ordered Sr0.5Ca0.5TiO3 [I-42m], -1.6% biaxial strain in the (001) plane by GGA-PBEsol → lattice parameter a 5.326 Å, unit-cell parameter c 7.902 Å, ρ 4.732 g/cm³, average nearest-neighbor distance ⟨d_NN⟩ 2.046 Å, shortest O–neighbor distance in the first coordination shell 1.926 Å, longest O bond length in the first coordination shell 1.976 Å
AuCuSn2 [Pmma] by GGA-PBEsol → lattice parameter a 5.355 Å, length of lattice vector b 4.210 Å, unit-cell parameter c 7.298 Å, ρ 10.05 g/cm³, average nearest-neighbor distance ⟨d_NN⟩ 2.677 Å
ordered Sn0.3Ge0.7 [R3m], +0.75% biaxial strain in the (0001) plane by GGA-PBE → lattice parameter a 4.284 Å, unit-cell parameter c 52.74 Å, ρ 5.137 g/cm³, average nearest-neighbor distance ⟨d_NN⟩ 2.579 Å, shortest Sn–neighbor distance in the first coordination shell 2.649 Å, longest Sn bond length in the first coordination shell 2.789 Å
LiAlSn2O6 [R3], -1.2% biaxial strain in the (0001) plane by GGA-PBEsol → lattice parameter a 5.133 Å, unit-cell parameter c 13.72 Å, ρ 5.847 g/cm³, average nearest-neighbor distance ⟨d_NN⟩ 1.956 Å, shortest Li–neighbor distance in the first coordination shell 2.002 Å, longest Li bond length in the first coordination shell 2.002 Å
ordered In0.25Sc0.25Al0.5N [P3m1] by GGA-PBE → lattice parameter a 3.334 Å, unit-cell parameter c 10.75 Å, ρ 4.328 g/cm³, average nearest-neighbor distance ⟨d_NN⟩ 1.973 Å, shortest Sc–neighbor distance in the first coordination shell 2.052 Å, longest Sc bond length in the first coordination shell 2.146 Å
Ti4H5 [P-42m] by GGA-PBE → lattice parameter a 4.237 Å, unit-cell parameter c 4.551 Å, ρ 3.994 g/cm³, average nearest-neighbor distance ⟨d_NN⟩ 1.882 Å
Mo3 V1 Zr2 [P63/mmc] by GGA-PBE → lattice parameter a 5.355 Å, unit-cell parameter c 8.642 Å
ordered W0.5Mo0.5O3 [P4mm], at 9 GPa by GGA-PBEsol → lattice parameter a 5.242 Å, unit-cell parameter c 3.861 Å, ρ 5.882 g/cm³, average nearest-neighbor distance ⟨d_NN⟩ 1.805 Å, longest O bond length in the first coordination shell 1.879 Å, relative volume variation -4.858 %
Na2 O3 Te1 [Pma2], +0.75% uniaxial strain along [100] by GGA-PBEsol → lattice parameter a 10.67 Å, length of lattice vector b 4.812 Å, unit-cell parameter c 3.701 Å, ρ 3.871 g/cm³, average nearest-neighbor distance ⟨d_NN⟩ 2.038 Å, shortest Na–neighbor distance in the first coordination shell 2.299 Å
C1 N4 Ti3 V2 [R3m] by GGA-PBEsol → lattice parameter a 2.945 Å, unit-cell parameter c 36.05 Å, ρ 5.769 g/cm³, average nearest-neighbor distance ⟨d_NN⟩ 2.070 Å, shortest Ti–neighbor distance in the first coordination shell 2.074 Å, longest Ti bond length in the first coordination shell 2.112 Å
Mn [P4132] by GGA-PBEsol → lattice parameter a 5.942 Å, ρ 8.695 g/cm³, average nearest-neighbor distance ⟨d_NN⟩ 2.327 Å, shortest Mn–X distance (X any atom) 2.267 Å; vs observed: Mn (bcc): density 7.43 g/cm³ (293 K)
L10 NiPt [P4/mmm], no spin by GGA-PBEsol → lattice parameter a 2.686 Å, unit-cell parameter c 3.531 Å, ρ 16.55 g/cm³, average nearest-neighbor distance ⟨d_NN⟩ 2.593 Å
ordered Mg0.75Zn0.25F2 [C2/m] by GGA-PBEsol → lattice parameter a 9.308 Å, length of lattice vector b 6.160 Å, unit-cell parameter c 4.657 Å, ρ 3.610 g/cm³, average nearest-neighbor distance ⟨d_NN⟩ 1.994 Å, β (conventional cell) 90.16 deg
ordered W0.5Mo0.5SSe [R3m], at 1 GPa by PBE+D3(BJ) → lattice parameter a 3.209 Å, unit-cell parameter c 36.65 Å, ρ 7.648 g/cm³, average nearest-neighbor distance ⟨d_NN⟩ 2.445 Å, shortest Se–neighbor distance in the first coordination shell 2.521 Å, longest Se bond length in the first coordination shell 2.527 Å
Hf3TiO8 [Immm], +3% uniaxial strain along [100] by GGA-PBEsol → lattice parameter a 6.465 Å, length of lattice vector b 6.653 Å, unit-cell parameter c 6.674 Å, ρ 8.230 g/cm³, average nearest-neighbor distance ⟨d_NN⟩ 2.017 Å, shortest Ti–neighbor distance in the first coordination shell 1.994 Å
ordered Sn2.25Si0.75O4 [C222], +3% biaxial strain in the (001) plane by r²SCAN → lattice parameter a 12.11 Å, length of lattice vector b 12.34 Å, unit-cell parameter c 5.672 Å, ρ 5.522 g/cm³, average nearest-neighbor distance ⟨d_NN⟩ 1.920 Å, shortest Si–neighbor distance in the first coordination shell 1.793 Å